Formula, Space group, Theory, Result
Sc2MnAg, P4/mmm, SevenNet-0 (machine-learned potential), stiffness matrix element C44 23.20 GPa; Poisson's ratio (Hill) 0.324; longitudinal sound speed in the polycrystalline material 3.862 km s⁻¹; polycrystalline shear wave velocity 1.972 km s⁻¹; elastic Debye temperature θD 246.8 K
PbZn3Te4, I-42m, PBEsol, stiffness matrix element C44 -2.33 GPa
GdAgGe, P6_3/mmc, PET-OMat-S (machine-learned potential), stiffness matrix element C44 44.93 GPa; Poisson's ratio (Hill) 0.252; longitudinal sound speed in the polycrystalline material 3.927 km s⁻¹; polycrystalline shear wave velocity 2.262 km s⁻¹; elastic Debye temperature θD 266.6 K
Li2NbVS4, P-6m2, SevenNet-l3i5 (machine-learned potential), stiffness matrix element C44 33.19 GPa; Poisson's ratio (Hill) 0.260; longitudinal sound speed in the polycrystalline material 5.770 km s⁻¹; polycrystalline shear wave velocity 3.287 km s⁻¹; elastic Debye temperature θD 438.0 K